Simulation summary

melt-quenched amorphous InGaZnO4 (quench rate 3 K/ps), O atom (of those within 4 Å) whose 1s level changes most at interstitial H (charge -1) | r2SCAN ΔSCF (remark: not checked against measurements; a learned potential made the glass; most sites include a lasting rearrangement of the glass; most sites probably have a lower form) | 1σ scatter in ΔEB(O 1s) over 31 sites: 0.40 eV
amorphous indium gallium zinc oxide with an atomic ratio of In:Ga:Zn = 4:1:1, hydroxyl's O at an O vacancy holding two H (charge +2) | LAK ΔSCF on r2SCAN geometries (remark: a learned potential made the glass; some sites aren't minima in HSE06; some sites include a lasting rearrangement of the glass) | 1σ scatter in ΔEB(O 1s) over 7 sites: 0.34 eV
amorphous In-Ga oxide (In:Ga = 2:1), O atom (of those within 4 Å) whose 1s level changes most at interstitial H (charge -1) | HSE06 ΔSCF on r2SCAN geometries (remark: not checked against measurements; a learned potential made the glass; some sites aren't minima in HSE06; some sites include a lasting rearrangement of the glass; most sites probably have a lower form) | 1σ scatter in ΔEB(O 1s) over 32 sites: 0.39 eV
amorphous indium gallium zinc oxide with an atomic ratio of In:Ga:Zn = 5:1:3, O atom (of those within 4 Å) whose 1s level changes most at interstitial H (charge -1) | HSE06 ΔSCF on r2SCAN geometries (remark: not checked against measurements; a learned potential made the glass; some sites include a lasting rearrangement of the glass; most sites probably have a lower form) | 1σ scatter in ΔEB(O 1s) over 24 sites: 0.38 eV
amorphous indium gallium zinc oxide with an atomic ratio of In:Ga:Zn = 4:2:3, O atom (of those within 4 Å) whose 1s level changes most at an O vacancy holding one H (charge -1; with two electrons trapped on metals) | HSE06 ΔSCF on r2SCAN geometries (remark: not checked against measurements; a learned potential made the glass; most sites may ionize in a larger cell; some sites include a lasting rearrangement of the glass; most sites are probably less stable than at charge +1) | 1σ scatter in ΔEB(O 1s) over 23 sites: 0.55 eV
amorphous indium gallium zinc oxide with an atomic ratio of In:Ga:Zn = 1:1:2, hydroxyl's O at interstitial H (charge -1; with two electrons trapped on metals) | HSE06 ΔSCF on r2SCAN geometries (remark: a learned potential made the glass; most sites may ionize in a larger cell; some sites aren't minima in HSE06; most sites include a lasting rearrangement of the glass; most sites are probably less stable than at charge +1) | 1σ scatter in ΔEB(O 1s) over 33 sites: 0.45 eV